Computed values

* gaseous B(NH2)(NHtBu)2, name: aminobis(tert-butylamino)borane: r²SCAN-D4//ωB97X-D3(BJ) (remark: not checked against measurements) adiabatic ionization energy 7.22 eV
* gaseous Sb(SMe)2, name: bis(methanethiolato)antimony: ωB97M-V//ωB97X-D3(BJ) (remark: not checked against measurements) adiabatic ionization energy 6.85 eV
* gaseous Cu(Me-amd)2, name: bis(N,N'-dimethylacetamidinato)copper: r²SCAN-D4//ωB97X-D3(BJ) (remark: not checked against measurements; a ground state's spin is unsure) adiabatic ionization energy 6.41 eV
* gaseous GeCl2(NMe2), name: dichloro(dimethylamido)germanium: CCSD(T)//ωB97X-D3(BJ) (remark: not checked against measurements; the ion is at best metastable) adiabatic ionization energy 7.27 eV